| Crystal | System | Theory | Remark | 0 K thermochemical limit for the reaction [eV] |
|---|---|---|---|---|
| SiF3⁺ + SiF3 + 2e⁻ channel in electron ionization of gaseous Si2F6 | parent molecule: hexafluorodisilane | r²SCAN-D4//ωB97X-D3(BJ) | not checked against measurements | 12.64 |